Crystal, Method, Remark, Largest lasting moment of a d shell in the paramagnet [μB], Largest instantaneous moment of a d shell [μB]
post-perovskite MnGeO3, PBEsol+DMFT, not the ground state, 4.852, 4.867